Simulation summary

orthorhombic RuIrO4 (ruthenium iridium oxide) [Cmmm], neutral Ru-on-Ir antisite defect, 24-atom supercell, referenced to the pure elements / LAK (remark: doubtful: it includes the strain energy of another functional's geometry) / E_form -0.92 eV